Calculated properties

crystal & system & functional & remark & minimum bond distance r$_{min}$(Mo–Mo) [angstrom] & largest bonded Mo–Mo distance [angstrom] & interatomic distance of the Mo-Si bond (substrate to adsorbate) [angstrom] \\
\hline
bare Mo(110) & surface Mo atom (bonded to 10 Mo, and to Si of the adsorbate; level with the adsorbate-free surface's top heavy atom; one of 2 alike) beside reacted SiH3 (split into SiH (on Mo) and 2 × H (on Mo)), coverage 0.89 per nm² & r2SCAN+rVV10 & other products may be lower & 2.66 & 3.28 & 2.44 \\